Calculated properties

formula; space group; system; method; remark; result
C13H9NSe; P212121; at 1 GPa; MACE-MPA-0+D3(BJ) (machine-learned potential); "doubtful: it relaxed to a cell whose proportions differ from the given one's by over 8%; without LO-TO splitting"; highest zone-center phonon 3186 cm-1
CuHg2GaS4; I-42m; -; GGA-PBEsol; -; formation energy -0.40 eV/atom